First-principles data

compound	space group	theory	K$_{0}$ [GPa]
C$_{2}$HfSiV$_{2}$	P3m1	MACE-MPA-0 (machine-learned potential)	178
GeSi$_{10}$Sn$_{5}$	P2	PET-MAD-S 1.6 (machine-learned potential)	67
Mn2CoNiSb2	R3m	MACE-MPA-0 (machine-learned potential)	109
GaInP$_{2}$	P3m1	GFN1-xTB (tight binding)	71
Au$_{3}$PtSn$_{4}$	P2/m	PET-OMAD-S (machine-learned potential)	96
BiInN2	P4/mmm	DFT-PBEsol	139
GaO$_{6}$Sr$_{2}$Ta	Fm$\bar{3}$m	PET-OMat-S (machine-learned potential)	161
AuInLa	P$\bar{6}$2m	DFT-PBE	70